Calculated properties

Crystal & Space group & Case & Functional & Remark & Result \\
\hline
(100)-oriented Bi2Pd4Ca surface & P42/mnm & 4.0 Å film & r2SCAN & - & mean distance to the nearest neighbour 2.754 Å; distance between the film's outermost nuclei 3.585 Å; shortest distance between two atoms 2.615 Å \\
(100)-oriented Ca5Sr4Ba4 surface & I4/m & 14.8 Å film & r2SCAN & - & mean distance to the nearest neighbour 4.027 Å; distance between the film's outermost nuclei 14.55 Å; shortest distance between two atoms 3.745 Å \\
(001)-oriented Sc5Sb4Te surface & I4/m & 11.6 Å film & r2SCAN & - & mean distance to the nearest neighbour 2.880 Å; distance between the film's outermost nuclei 9.150 Å; shortest distance between two atoms 2.825 Å \\
Ga2Al & P4/mmm & (001) surface, 18.4 Å film & r2SCAN & - & mean distance to the nearest neighbour 2.666 Å; distance between the film's outermost nuclei 16.10 Å; shortest distance between two atoms 2.516 Å \\
(110)-oriented ZnPt2Si2 surface & C2/m & 16.5 Å film & PBEsol & - & mean distance to the nearest neighbour 2.425 Å; distance between the film's outermost nuclei 15.46 Å; shortest distance between two atoms 2.335 Å \\
gallium (Ga) & Cmcm & (110) surface plane, 7.9 Å film & PBEsol & - & mean distance to the nearest neighbour 2.698 Å; distance between the film's outermost nuclei 4.841 Å; shortest distance between two atoms 2.698 Å \\
Hf4VN4 & I4/m & (110) surface, 4.9 Å film & r2SCAN & - & mean distance to the nearest neighbour 2.050 Å; distance between the film's outermost nuclei 3.659 Å; shortest distance between two atoms 2.037 Å \\
Y5Sc4Rh4 & I4/m & (101) surface, 3.9 Å film & r2SCAN & - & mean distance to the nearest neighbour 2.613 Å; distance between the film's outermost nuclei 2.842 Å; shortest distance between two atoms 2.418 Å \\
(11-20)-oriented Cu2NiCo3 surface & P-6m2 & 3.7 Å film & r2SCAN & - & mean distance to the nearest neighbour 2.344 Å; distance between the film's outermost nuclei 2.415 Å; shortest distance between two atoms 2.238 Å \\
SrPtZn & P-6m2 & (11-20) surface, 8.6 Å film & r2SCAN & - & mean distance to the nearest neighbour 2.695 Å; distance between the film's outermost nuclei 6.668 Å; shortest distance between two atoms 2.461 Å \\
(100)-oriented FeTlS2 surface & C2/m & 10.1 Å film & r2SCAN & not the ground state; doubtful & mean distance to the nearest neighbour 2.323 Å; distance between the film's outermost nuclei 8.766 Å; shortest distance between two atoms 2.098 Å \\
MnFe2Al3 & P4/mmm & (101) surface, 8.1 Å film & PBEsol & - & mean distance to the nearest neighbour 2.438 Å; distance between the film's outermost nuclei 7.190 Å; shortest distance between two atoms 2.394 Å \\
(100)-oriented CuAgCs2Br6 surface & I4/mmm & 14.8 Å film & HSE06 & - & mean distance to the nearest neighbour 2.675 Å; distance between the film's outermost nuclei 14.71 Å; shortest distance between two atoms 2.322 Å \\
(10-11)-oriented Sn4Pt2Rh surface & R-3m & 7.2 Å film & r2SCAN & - & mean distance to the nearest neighbour 2.669 Å; distance between the film's outermost nuclei 5.595 Å; shortest distance between two atoms 2.631 Å \\
HgZnS2 & R3m & (11-20) surface, 5.9 Å film & HSE06 & - & mean distance to the nearest neighbour 2.338 Å; distance between the film's outermost nuclei 4.463 Å; shortest distance between two atoms 2.275 Å \\
(100)-oriented RhLaBa2 surface & P4/nmm & 10.2 Å film & r2SCAN & - & mean distance to the nearest neighbour 3.141 Å; distance between the film's outermost nuclei 9.012 Å; shortest distance between two atoms 2.577 Å \\
(11-20)-oriented InAuPdLa surface & R3m & 4.7 Å film & r2SCAN & - & mean distance to the nearest neighbour 2.711 Å; distance between the film's outermost nuclei 2.637 Å; shortest distance between two atoms 2.595 Å \\
scandium monosulfide (ScS) & P63/mmc & (11-20) surface plane, 7.2 Å film & r2SCAN & - & mean distance to the nearest neighbour 2.491 Å; distance between the film's outermost nuclei 5.794 Å; shortest distance between two atoms 2.442 Å \\
Pd5CuGa6 & Cmmm & (010) surface, 6.5 Å film & r2SCAN & - & mean distance to the nearest neighbour 2.610 Å; distance between the film's outermost nuclei 4.566 Å; shortest distance between two atoms 2.569 Å \\
(10-10)-oriented AlTi2 surface & P63/mmc & 3.9 Å film & r2SCAN & - & mean distance to the nearest neighbour 2.640 Å; distance between the film's outermost nuclei 2.633 Å; shortest distance between two atoms 2.579 Å \\
Sc2SiSe & Cmcm & (001) surface, 5.6 Å film & r2SCAN & - & mean distance to the nearest neighbour 2.608 Å; distance between the film's outermost nuclei 3.953 Å; shortest distance between two atoms 2.438 Å \\
FeCu8 & I4/mmm & (001) surface, 3.5 Å film & r2SCAN & not the ground state & mean distance to the nearest neighbour 2.465 Å; distance between the film's outermost nuclei 1.970 Å; shortest distance between two atoms 2.449 Å \\
VCr3 & Cmcm & (110) surface, 9.3 Å film & r2SCAN & - & mean distance to the nearest neighbour 2.341 Å; distance between the film's outermost nuclei 7.958 Å; shortest distance between two atoms 2.211 Å \\
(100)-oriented ordered Ga0.6Al0.4As surface & I-4m2 & 8.0 Å film & r2SCAN & - & mean distance to the nearest neighbour 2.433 Å; distance between the film's outermost nuclei 6.534 Å; shortest distance between two atoms 2.418 Å \\
(110)-oriented AlFe5Si4 surface & P4/mmm & 7.8 Å film & PBEsol & - & mean distance to the nearest neighbour 2.332 Å; distance between the film's outermost nuclei 6.053 Å; shortest distance between two atoms 2.295 Å \\
V6Mo & - & (100) film, about 9 Å thick ({332} on the underlying cubic axes), with Ta for the outermost V & PBEsol & - & mean distance to the nearest neighbour 2.515 Å; height between the outermost atoms 8.010 Å; distance from a replaced site to the nearest atom of the rest of the film 2.510 Å \\
(010)-oriented Ga4NP2As surface & Cm & 9.3 Å film & r2SCAN & - & mean distance to the nearest neighbour 2.141 Å; distance between the film's outermost nuclei 8.096 Å; shortest distance between two atoms 1.860 Å \\
(100)-oriented ordered Hf0.5Ti0.5VO4 surface & Cmmm & 9.7 Å film & r2SCAN & - & mean distance to the nearest neighbour 1.863 Å; distance between the film's outermost nuclei 8.977 Å; shortest distance between two atoms 1.770 Å \\
(001)-oriented FeAs4 surface & C2/m & 18.6 Å film & PBEsol & - & mean distance to the nearest neighbour 2.314 Å; distance between the film's outermost nuclei 17.00 Å; shortest distance between two atoms 2.276 Å \\
IrPTe & P213 & (001) surface, 12.0 Å film & HSE06 & - & mean distance to the nearest neighbour 2.393 Å; distance between the film's outermost nuclei 10.64 Å; shortest distance between two atoms 2.276 Å \\
HgTi & - & slab cut parallel to the (101) plane, about 14 Å thick, with Pd for the outermost Hg & PBEsol & doubtful & mean distance to the nearest neighbour 2.778 Å; height between the outermost atoms 11.66 Å; distance from a replaced site to the nearest atom of the rest of the film 2.629 Å \\
MgY2Rh3 & P-3m1 & (10-10) surface, 4.0 Å film & r2SCAN & - & mean distance to the nearest neighbour 2.604 Å; distance between the film's outermost nuclei 4.220 Å; shortest distance between two atoms 2.492 Å \\